Simulation summary

When polar orthorhombic Pca2₁ HfO$_{2}$ with La on an Hf site paired with a vacant O site at the 180° domain wall on (010) (with tetragonal displacements inverted across the wall and no slip of the polar layers, giving local Pbca order, defect associate of charge +1 occupying (0, 0, 0) and (0.25, -0.25, -0.25) in reduced coordinates of the nonpolar parent, 3-fold coordinated oxygen site, 53 Å² of wall per associate) is calculated with r2SCAN+rVV10 (remark: the defect changes its form as the wall passes), the smallest La bond length, most stable domain-wall configuration is 2.35 angstrom and the Bader charge on La at the lowest-energy domain-wall site is 2.15 e.